A Na atom occupying an In lattice site in CuAu-ordered copper indium sulfide (1 in 8) was studied in r²SCAN+SOC, where its substitutional energy equals 0.43 eV.

Sr substituting for Y (next to 7 Pd) in Y4Pd3Cu (Pmm2) (1 in 16) was studied in r²SCAN+SOC (remark: doubtful: it includes the strain energy of another functional's geometry), where its substitutional energy equals 0.91 eV.

Within SOGGA11, a S atom occupying an O lattice site (next to 4 V) in V₂Si₂O₇ (Fd3̄m) (1 in 28) (remark: doubtful: it includes the strain energy of another functional's geometry) is found to have a substitutional energy of 4.33 eV.

An As atom occupying a Ge lattice site in ordered ScVGe₀.₅Si₀.₅ (P4mm) (1 in 4) was studied in DFT (PBEsol), where its substitutional energy equals -0.88 eV.

Within r2SCAN meta-GGA, a Ge atom occupying a Cu lattice site (site 3 of 3) in eta2-AlCu (1 in 15) is found to have a substitutional energy of 2.01 eV.

A N atom occupying an O lattice site (3-fold site) in PdAgO₃ (palladium silver oxide) (Cmmm) (1 in 18) was studied in DFT (PBEsol), where its substitutional energy equals 2.45 eV.

Within PET-OMat-S (machine-learned potential), a Pt atom occupying an Ag lattice site in Rb₂AgBr₃ (rubidium silver bromide) (Pnma) (1 in 8) is found to have a substitutional energy of 2.54 eV.

Within vdW-DF-C09, a Ru atom occupying a Ge lattice site in LT-TiPtGe (1 in 8) (remark: doubtful: it includes the strain energy of another functional's geometry) is found to have a substitutional energy of 3.98 eV.

A Zr atom occupying a Sc lattice site (site 2 of 3) in Sc₈C₅ (scandium carbide) (C2/m) (1 in 16) was studied in PET-MAD-S 1.6 (machine-learned potential), where its substitutional energy equals -0.32 eV.

Within rVV10, O substituting for S (next to 1 Nb and 2 Ta) in TaNb2WS8 (Pmm2) (1 in 16) is found to have a substitutional energy of -1.88 eV.

Se substituting for O (site 2 of 4) in CaTe3O8 (C2/c) (1 in 16) was studied in DFT (PBEsol), where its substitutional energy equals 3.45 eV.

Within r2SCAN meta-GGA, Fe substituting for Mn in YMnCrSi2 (I-4m2) (1 in 5) (remark: doubtful) is found to have a substitutional energy of 0.39 eV.

Sb substituting for Mo in TaWMoN3 (P3) (1 in 6) was studied in SOGGA (remark: doubtful: it includes the strain energy of another functional's geometry), where its substitutional energy equals 3.44 eV.

A P atom occupying a S lattice site in UOS (uranium oxysulfide) (P4/nmm) (1 in 8) was studied in PET-OMat-S (machine-learned potential), where its substitutional energy equals 1.55 eV.

Within r²SCAN+rVV10, a Pb atom occupying an As lattice site (site 1 of 2) in Sc₄As₃Te (P6₃/mmc) (1 in 18) is found to have a substitutional energy of 2.75 eV.

A Hf atom occupying an Y lattice site in Y₂CoS₂Te₂O₁₄ (P1̄) (1 in 4) was studied in DFT (PBEsol), where its substitutional energy equals 1.52 eV.

Within r²SCAN+SOC, a Zn atom occupying a Si lattice site (4-fold site) in IrNiSi₄ (iridium nickel silicide) (R3̄m) (1 in 16) is found to have a substitutional energy of 0.43 eV.

A P atom occupying a C lattice site (site 7 of 8) in W₃Si₅C₈ (Pm) (1 in 16) was studied in HSE06 hybrid DFT (remark: doubtful: the cell isn't fully relaxed), where its substitutional energy equals -0.34 eV.

A La atom occupying a Sr lattice site (15-fold site) in Sr-Ir-Ga compound Sr₃Ir₂Ga₄ (C2/m) (1 in 12) was studied in r²SCAN+SOC (remark: doubtful: it includes the strain energy of another functional's geometry), where its substitutional energy equals -0.76 eV.

Within HSE06 hybrid DFT, an Ag atom occupying a Pd lattice site in L12 TiPd₃ (1 in 24) (remark: doubtful: it includes the strain energy of another functional's geometry) is found to have a substitutional energy of 1.73 eV.

Within r2SCAN meta-GGA, a Hf atom occupying a Ti lattice site in Ti-W-Al compound Ti₂WAl (Fm3̄m) (1 in 16) is found to have a substitutional energy of 0.40 eV.

Within MS0, Si substituting for Zn (site 2 of 5) in ZnS (Cm) (1 in 15) (remark: doubtful: it includes the strain energy of another functional's geometry) is found to have a substitutional energy of 3.39 eV.

Within PET-OMat-S+D3(BJ) (machine-learned potential), a Si atom occupying an As lattice site (site 1 of 4) in ordered In₀.₈₇₅Ga₀.₁₂₅As₀.₅Sb₀.₅ (Pm) (1 in 8) is found to have a substitutional energy of 0.95 eV.

Na substituting for Li in LiLaC2N4 (P21/m) (1 in 4) was studied in DFT (PBEsol), where its substitutional energy equals 0.80 eV.